{"formula": "Bi4SeS", "sg": "P-3m1", "xc": "LDA", "remark": "doubtful: it includes the strain energy of another functional's geometry", "formation energy [eV/atom]": -0.17}
{"formula": "TiMoN2", "sg": "P6_3/mmc", "xc": "PET-OMat-S (machine-learned potential)", "formation energy [eV/atom]": -1.02}
{"formula": "TaRuIrCo", "sg": "Pmmm", "xc": "vdW-DF-cx", "remark": "doubtful: it includes the strain energy of another functional's geometry", "formation energy [eV/atom]": -0.39}
{"formula": "Gd3Pd4As2P2", "sg": "Pmmm", "xc": "PBE+U", "formation energy [eV/atom]": -1.03}
{"formula": "Ge7SnS4Se4", "sg": "Cmmm", "xc": "PBE", "remark": "doubtful: it includes the strain energy of another functional's geometry", "formation energy [eV/atom]": -0.21}
{"formula": "Li2GeWO6", "sg": "P4/m", "xc": "WC", "remark": "doubtful: it includes the strain energy of another functional's geometry", "formation energy [eV/atom]": -1.97}
{"formula": "FeMn2O4", "sg": "Imm2", "xc": "PBE+U", "formation energy [eV/atom]": -1.92}
{"formula": "MgCdZn2O4", "sg": "P1", "case": "P1 configuration, 73% heteroatomic pairs", "xc": "PBE+D3(BJ)", "remark": "doubtful: it includes the strain energy of another functional's geometry", "formation energy [eV/atom]": -1.62}
{"formula": "HfTaC", "sg": "R3m", "xc": "RPBE", "formation energy [eV/atom]": -0.61}
{"formula": "YAl2Si2", "sg": "P-3m1", "xc": "PBEsol", "formation energy [eV/atom]": -0.41}
{"formula": "PtReSe4", "sg": "P2/m", "xc": "LDA", "remark": "doubtful: it includes the strain energy of another functional's geometry", "formation energy [eV/atom]": -0.15}
{"formula": "SrAgSF", "sg": "P4/nmm", "xc": "r2SCAN", "formation energy [eV/atom]": -2.28}